Calculations on a neutral O_i center in trigonal GaAlN2 in #156 (48-atom supercell, referenced to the pure elements) with GGA-PBE yield a formation energy E_f of 1.37 eV.
With r²SCAN+D3(BJ), we obtain for Se substituting for P in AlGaNP in R3m (1 in 7) a calculated energy of the lowest unoccupied state relative to the highest occupied state of 0.000 eV.
Calculations on a Ni_Rh center in tetragonal Zr2Rh in #140 (1/8 substitution) with r2SCAN meta-GGA yield a unit cell dimension a of 6.495 Å, a lattice parameter c of 5.586 Å, a doped-site bond distance d_avg, averaged over the 10 nearest neighbours of 2.759 Å and a change in average atomic volume of -1.225 %.
With GGA-PBE, we obtain for a (11-20)-oriented surface of trigonal In2AlP2As in #156 (4.2-Å-thick slab) a surface energy of 0.49 J/m².
With GGA-PBE, we obtain for a (100)-oriented surface of tetragonal ScPO4 (scandium orthophosphate) in #82 (5.7-Å-thick slab) an average nearest-neighbor distance of 1.621 Å, a film thickness measured between the outermost atomic centers of 2.490 Å and a min. internuclear distance of 1.542 Å.
Calculations on a neutral F_i center in trigonal Mo2Se3Te in #156 (supercell of 24 atoms) with rev-vdW-DF2 (remark: doubtful: the moment doesn't fit the electron count, so bands are partly filled on this k-mesh) yield a total magnetization of the cell of 0.877 μB and a largest local spin magnetic moment μ_spin of 0.167 μB.
Calculations on a (100)-oriented surface of tetragonal hafnia (5.3-Å-thick slab) with r2SCAN meta-GGA yield an average nearest-neighbor distance of 2.063 Å, a film thickness measured between the outermost atomic centers of 3.772 Å and a min. internuclear distance of 2.031 Å.
Calculations on Ge2Sb2Te5 in Cm with GGA-PBEsol yield a cell volume per atom of 29.9 Å³/atom.
With PBE+D3, we obtain for a neutral v_As center in orthorhombic Al3PAs2 in #44 (supercell of 30 atoms) (remark: doubtful) a total magnetization of the cell of 1 μB.
With GGA-PBE, we obtain for tetragonal BaNi2As2 in #139 a cell volume per atom of 20.5 Å³/atom.
With HSE06@PBE, we obtain for a sheet of BaSnF4 in P4/nmm (2 layers) an ionisation energy of 6.31 eV.
Calculations on orthorhombic Sr4MgZnN4 in #65 with HSE06@PBE yield a calculated energy band gap of 1.04 eV.
In the lab, bulk Si (Fd-3m) shows a smallest direct gap of 3.37 eV (298 K). Calculations on a (110)-oriented surface of Si (silicon) (hydrogen-terminated film, 13.6 Å thick) with GGA-PBE yield a calculated minimum vertical band gap of 0.932 eV.
Calculations on the (010) surface of RuCo5Ni in Cm (6.3 Å film) with GGA-PBE yield a surface energy of 2.45 J/m².
Calculations on tetragonal Sr2HfTiO6 in #87 with GGA-PBE (remark: doubtful: it includes the strain energy of another functional's geometry) yield an E_form of -3.28 eV/atom.
With r²SCAN+D3(BJ)+SOC, we obtain for a (100)-oriented surface of epsilon-Ag3Sn (7.3-Å-thick slab) a work function Φ of 4.40 eV.
With GGA-PBEsol, we obtain for a neutral v_Cd center in trigonal MgCdTe2 in #156 (supercell of 36 atoms) (remark: doubtful) a total magnetization of the cell of 0.229 μB and a largest local spin magnetic moment μ_spin of 0.026 μB.
Calculations on a (10-10)-oriented surface of δ′-niobium mononitride (7.7-Å-thick slab) with GGA-PBEsol yield an average nearest-neighbor distance of 2.139 Å, a film thickness measured between the outermost atomic centers of 6.410 Å and a min. internuclear distance of 2.112 Å.
With r2SCAN meta-GGA, we obtain for a Nb_Mo center in rhombohedral MoAl5 in #167 (1/8 substitution) an average DOS within approximately ±0.4 eV of the Fermi level of 0.214 states/eV per atom.
With GGA-PBE, we obtain for a (001) film of CoNiGeSi (about 9 Å thick (on the ordered crystal's own axes), with Pt for the outermost Co) a work function Φ of 4.67 eV.
Calculations on a neutral v_Al center in tetragonal Ga2AlSb3 in #119 (-1% biaxial (001) strain, 30-atom supercell, elemental reference states) with SevenNet-l3i5 (machine-learned potential) yield a formation energy E_f of 1.13 eV.
With GGA-PBE, we obtain for C substituting for N (next to 3 Hf and 3 Zr) in HfZrTiN3 in P3m1 (1 in 12) a substitutional energy of 1.40 eV.
Calculations on the (100) surface of marcasite-type RuAs2 in Pnnm (11.0 Å film) with r2SCAN meta-GGA yield a work function Φ of 4.89 eV.
Measurements on the (100) surface of Sn (I41/amd) find a work function of 4.4 eV ((100) face). Calculations on a (100)-oriented surface of β-tin (11.9-Å-thick slab) with GGA-PBE yield a work function Φ of 4.03 eV.